First-principles data

Calculations on V5S8 (space group C2/m, No. 12) with r²SCAN+rVV10 yield a density of 3.82 g/cm³, an energy relative to the most stable decomposition products of -22 meV atom⁻¹ and an E_coh of 5.01 eV atom⁻¹. In the lab, it shows a density of 3.9 g/cm³ (single crystal, F2/m setting, measured density).

Calculations on MnCoAl2 (space group I4/mmm, No. 139) with r2SCAN meta-GGA yield a density of 5.57 g/cm³, an energy relative to the most stable decomposition products of 80 meV atom⁻¹, an E_coh of 4.13 eV atom⁻¹ and an electronic density of states at the Fermi level N(EF) of 0.40 per eV per atom.

Calculations on LaMg2Ga4 (space group Immm, No. 71) with r2SCAN meta-GGA yield a density of 5.06 g/cm³, an energy relative to the most stable decomposition products of 11 meV atom⁻¹, an E_coh of 3.12 eV atom⁻¹ and an electronic density of states at the Fermi level N(EF) of 0.39 per eV per atom.

With r2SCAN meta-GGA, we obtain for fluorite-type FeSi2 a density of 4.82 g/cm³, an energy relative to the most stable decomposition products of 206 meV atom⁻¹ and an electronic density of states at the Fermi level N(EF) of 0.76 per eV per atom. Experimentally, FeSi2 (Cmce) has a density of 4.9 g/cm³ (300 K).

Calculations on Sc2Se3 (space group Fddd, No. 70) with r²SCAN+rVV10 yield a density of 4.55 g/cm³, an energy relative to the most stable decomposition products of -99 meV atom⁻¹ and an E_coh of 5.28 eV atom⁻¹. As measured, it has a density of 4.55 g/cm³ (Sc2S3 type, orthorhombic, 298 K) and a cohesive energy of 4.91 eV per atom (heats of formation).

Calculations on ScTe (space group P63/mmc, No. 194) with r²SCAN+rVV10 yield a density of 5.71 g/cm³, an energy relative to the most stable decomposition products of 16 meV atom⁻¹, an E_coh of 4.71 eV atom⁻¹ and an electronic density of states at the Fermi level N(EF) of 0.57 per eV per atom. As measured, ScTe (hexagonal, P63/mmc) has a density of 5.65 g/cm³ (298 K).

With r²SCAN+rVV10, we obtain for Sb4Se3 (space group R-3m, No. 166) a density of 6.04 g/cm³, an energy relative to the most stable decomposition products of 22 meV atom⁻¹, an E_coh of 2.94 eV atom⁻¹ and an electronic density of states at the Fermi level N(EF) of 0.07 per eV per atom.

Calculations on Sr3Pd2 (space group R-3, No. 148) with r²SCAN+rVV10 yield a density of 5.20 g/cm³, an energy relative to the most stable decomposition products of -17 meV atom⁻¹, an E_coh of 3.46 eV atom⁻¹ and an electronic density of states at the Fermi level N(EF) of 0.38 per eV per atom.

With r2SCAN meta-GGA, we obtain for PrAuCd (space group P-62m, No. 189) a density of 10.18 g/cm³, an energy relative to the most stable decomposition products of -39 meV atom⁻¹ and an electronic density of states at the Fermi level N(EF) of 0.78 per eV per atom.

With r2SCAN meta-GGA, we obtain for TiMn (space group Pm-3m, No. 221) a density of 6.14 g/cm³, an energy relative to the most stable decomposition products of -21 meV atom⁻¹, an E_coh of 4.08 eV atom⁻¹ and an electronic density of states at the Fermi level N(EF) of 0.87 per eV per atom.

Calculations on tavorite V(PO4)F with r²SCAN+U yield a density of 3.38 g/cm³ and an energy relative to the most stable decomposition products of -3 meV atom⁻¹.

Calculations on Sc2NiGa8 (space group P4/mmm, No. 123) with r2SCAN meta-GGA yield a density of 6.56 g/cm³, an energy relative to the most stable decomposition products of -4 meV atom⁻¹, an E_coh of 3.71 eV atom⁻¹ and an electronic density of states at the Fermi level N(EF) of 0.29 per eV per atom.

With r2SCAN meta-GGA, we obtain for breyite (CaSiO3) (space group P-1, No. 2) a density of 3.08 g/cm³, an energy relative to the most stable decomposition products of 14 meV atom⁻¹ and an E_coh of 6.30 eV atom⁻¹. In experiments on it, the density is 2.883 g/cm³ (wollastonite).

With r2SCAN meta-GGA, we obtain for Pt2Cu5 (space group C2/m, No. 12) a density of 13.20 g/cm³, an energy relative to the most stable decomposition products of 34 meV atom⁻¹ and an electronic density of states at the Fermi level N(EF) of 0.31 per eV per atom.

Calculations on Tl3VO4 (space group Imm2, No. 44) with r2SCAN meta-GGA yield a density of 7.68 g/cm³ and an E_coh of 4.46 eV atom⁻¹.

Calculations on Ce5V2O12 (space group C2/m) with r²SCAN+U yield a density of 6.30 g/cm³, an energy relative to the most stable decomposition products of 15 meV atom⁻¹ and an electronic density of states at the Fermi level N(EF) of 0.99 per eV per atom.

Calculations on BaSr2OsO6(O2) (space group P2/m) with r2SCAN meta-GGA yield a density of 6.32 g/cm³, an energy relative to the most stable decomposition products of 9 meV atom⁻¹ and an E_coh of 5.14 eV atom⁻¹.

Calculations on ZrNi3Zn9 (space group C2/m, No. 12) with r2SCAN meta-GGA yield a density of 8.05 g/cm³, an energy relative to the most stable decomposition products of 4 meV atom⁻¹, an E_coh of 2.77 eV atom⁻¹ and an electronic density of states at the Fermi level N(EF) of 0.37 per eV per atom.

Calculations on Al2BiSb (space group P-4m2) with r²SCAN+rVV10 yield a density of 5.24 g/cm³, an energy relative to the most stable decomposition products of 17 meV atom⁻¹ and an E_coh of 3.31 eV atom⁻¹.

With r²SCAN+rVV10, we obtain for Be2Si2As3P (space group C2) a density of 3.76 g/cm³, an energy relative to the most stable decomposition products of 3 meV atom⁻¹ and an E_coh of 4.10 eV atom⁻¹.

With r2SCAN meta-GGA, we obtain for Au4(SO4)Te (space group P213, No. 198) a density of 10.08 g/cm³, an energy relative to the most stable decomposition products of 218 meV atom⁻¹ and an E_coh of 3.51 eV atom⁻¹.

With r2SCAN meta-GGA, we obtain for ScHfN2 (space group P63/mmc, No. 194) a density of 9.13 g/cm³, an energy relative to the most stable decomposition products of 75 meV atom⁻¹, an E_coh of 7.05 eV atom⁻¹ and an electronic density of states at the Fermi level N(EF) of 0.33 per eV per atom.

With r2SCAN meta-GGA, we obtain for ZrTi2PdO (space group Cmcm, No. 63) a density of 6.98 g/cm³, an energy relative to the most stable decomposition products of 49 meV atom⁻¹, an E_coh of 5.81 eV atom⁻¹ and an electronic density of states at the Fermi level N(EF) of 0.57 per eV per atom.

With r²SCAN+rVV10, we obtain for Cu3SiTe4 (space group I-42m, No. 121) a density of 5.99 g/cm³, an energy relative to the most stable decomposition products of -9 meV atom⁻¹, an E_coh of 3.52 eV atom⁻¹ and an electronic density of states at the Fermi level N(EF) of 0.48 per eV per atom.

With rev-vdW-DF2, we obtain for wurtsalt ZnZrN2 a density of 6.22 g/cm³ and an energy relative to the most stable decomposition products of -36 meV atom⁻¹.

Calculations on BaNd2ZnO5 (space group I4/mcm) with r2SCAN meta-GGA yield a density of 7.16 g/cm³ and an energy relative to the most stable decomposition products of -24 meV atom⁻¹.

Calculations on La2SnTe (space group I41/amd, No. 141) with r2SCAN meta-GGA yield a density of 6.16 g/cm³, an energy relative to the most stable decomposition products of -3 meV atom⁻¹, an E_coh of 4.78 eV atom⁻¹ and an electronic density of states at the Fermi level N(EF) of 0.16 per eV per atom.

With r2SCAN meta-GGA, we obtain for SiS (space group Cmcm, No. 63) a density of 2.14 g/cm³, an energy relative to the most stable decomposition products of 80 meV atom⁻¹ and an E_coh of 4.30 eV atom⁻¹. Experiment gives SiS (phase not stated) a density of 1.853 g/cm³ (288 K).

Calculations on Cu2MgSiSe2S2 (space group C2, No. 5) with r2SCAN meta-GGA yield a density of 4.14 g/cm³, an energy relative to the most stable decomposition products of 22 meV atom⁻¹ and an E_coh of 3.88 eV atom⁻¹.

With r²SCAN+rVV10, we obtain for KNbS2 (space group P63/mmc) a density of 4.09 g/cm³, an energy relative to the most stable decomposition products of 5 meV atom⁻¹ and an E_coh of 4.88 eV atom⁻¹.

With r2SCAN meta-GGA, we obtain for Mg6Se5S (space group C2/m, No. 12) a density of 3.96 g/cm³, an energy relative to the most stable decomposition products of 16 meV atom⁻¹ and an E_coh of 3.65 eV atom⁻¹.

Calculations on MoOs3 (space group Pm-3m) with r2SCAN meta-GGA yield a density of 19.20 g/cm³, an energy relative to the most stable decomposition products of 90 meV atom⁻¹, an E_coh of 7.46 eV atom⁻¹ and an electronic density of states at the Fermi level N(EF) of 0.75 per eV per atom.